Calculated properties

HCHO* → HCO* + H* on Ru(0001) precovered with 11.8 O/nm², 1.02 nm² cell by harmonic transition-state theory on optB88-vdW//rev-vdW-DF2 (remark: the same calculation in rev-vdW-DF2 missed its lab check on clean surfaces' barriers; the barrier may be too high, as the path starts above the reactants' lowest state; any barrier to entering the layer is left out) -> log10 of the unblocked reaction probability per gas-surface encounter at 300 °C (no blocking by the layer) -6.0